Simulation summary

1. SnGeSi₂Se₈ (space group C2, No. 5), V_{Sn}⁰, calculated in a cell of 48 atoms: DFT (PBEsol) net spin moment of the cell 2 μB, largest spin moment on one atom 0.302 μB
2. Mg₂SnSiN₄ (space group I4̄, No. 82), Al_{Si}, (001)-oriented, in-plane biaxial strain of -1.5%, 1 of 4 sites doped: AM05 net spin moment of the cell 0.999 μB, largest spin moment on one atom 0.096 μB
3. WMoS₃Se (space group P1̄, No. 2), Sb_{Mo}, sublattice concentration 1/4: r2SCAN+rVV10 (remark: doubtful) net spin moment of the cell 0.125 μB, largest spin moment on one atom 0.081 μB
4. Ba₃NiSb₂O₉ (space group P3̄m1, No. 164), V_{Ba}⁰ (site 1 of 2), calculated in a cell of 30 atoms: BEEF-vdW net spin moment of the cell 3.957 μB, largest spin moment on one atom 1.462 μB
5. monoclinic magnesium tungstate, Co_{W}, 25% Co substitution: r2SCAN+rVV10 net spin moment of the cell 3 μB, largest spin moment on one atom 1.405 μB
6. LuH₂O₂Cl (space group Pnma, No. 62), P_{O} (site 1 of 2), sublattice concentration 1/16: PBEsol+D3(BJ) net spin moment of the cell 1 μB, largest spin moment on one atom 0.601 μB
7. BaSi₂TeO₈ (space group C2/m, No. 12), Bi_{Si}, sublattice concentration 1/6: DFT (r2SCAN) net spin moment of the cell 1 μB, largest spin moment on one atom 0.565 μB
8. cubic calcium metasilicate perovskite, Ti_{Ca}, sublattice concentration 1/8: r2SCAN+D3(BJ) net spin moment of the cell 2 μB, largest spin moment on one atom 1.701 μB